NaYSeS [Cm] / rVV10 (remark: doubtful: it includes the strain energy of another functional's geometry) / enthalpy of mixing ΔH_mix from the R-3m end members NaYS₂ and NaYSe₂ 6.087 meV atom⁻¹
ordered Sn₀.₅Ge₀.₅S [P2₁/m], nanosheet, 1L / rev-vdW-DF2 / harmonic average of the effective mass of holes over crystal directions 0.405 m_0
cubic Ag2O [Pn-3m], (111) surface, 5.6 Å film / LDA (remark: doubtful: it includes the strain energy of another functional's geometry) / E_surf 0.8 J m-2
InLuNiZn(110) [F-43m], 9.1-Å-thick slab / PBE (remark: doubtful: it includes the strain energy of another functional's geometry) / E_surf 1.0 J m-2
nickel cobalt sulfide (NiCo₂S₄) [I4₁/amd], neutral Ni vacancy defect, 28-atom host supercell / LDA / density of states within about 0.4 eV of the Fermi energy 0.582 states/eV per atom
Si3C2Ge [Imm2], (100) surface, 7.8 Å film / PET-OMAD-S (machine-learned potential) / E_surf 1.6 J m-2
HfSe₄Sn [P2/m], As-on-Se substitution (next to 2 Hf and 1 Sn), 1 out of 16 / rev-vdW-DF2 / density of states within about 0.4 eV of the Fermi energy 0.201 states/eV per atom
GeSiO4 [P21], (001) surface, 7.0 Å film / PBEsol / E_surf 1.6 J m-2
InGaSe2 [P63mc], sheet, 1 layer / PBE+D3(BJ) / harmonic average of the effective mass of holes over crystal directions 3.410 m_0
Pd₅PtSi₃ [Amm2], neutral Pd vacancy defect (site 1 of 3), pure-element reservoirs, 36-atom supercell / rev-vdW-DF2 (remark: doubtful: it includes the strain energy of another functional's geometry) / formation energy 1.3 eV
AgAlCo₄Ti₂(100) [Cmmm], 12.1-Å-thick slab / PBE / E_vac − EF 4.1 eV
NaBiSSe [R3m], (11-20) surface, 8.2 Å film / r2SCAN+D4 (remark: doubtful: it includes the strain energy of another functional's geometry) / E_surf 0.5 J m-2